First-principles data

- (2×1)-reconstructed Si(100) surface with each dimer capped by one OH and one H and all OH on the same side of the row, band of the umbrella of CH3 bonded to C (mixed with the wag of CH2 bonded to C and N; 3 modes per cell) at the reacting site after the step O-H* + Hf(NEtMe)4 → O-Hf(NEtMe)3* + HNEtMe, 1.2 nm² supercell: GGA-PBEsol (remark: the product may have lower forms) harmonic wavenumber (intensity-weighted mean) 1331 cm-1
- surface-hydroxylated α-Al2O3(0001) with bridge-bonded OH at an areal density of 15.3 nm⁻², gain peak (mostly the O-H stretch of hydrogen-bonded OH bonded to two Al; the lower in wavenumber of 2 such) in the infrared difference spectrum (after less before, reacting groups only, field normal to the surface, 20 cm-1 line width) of the step O-H* + Hf(OMe)4 → O-Hf(OMe)3* + MeOH, 1.4 nm² supercell: r2SCAN+rVV10 (remark: such values missed their lab check in r2SCAN+rVV10; the product may have lower forms) harmonic wavenumber 3289 cm-1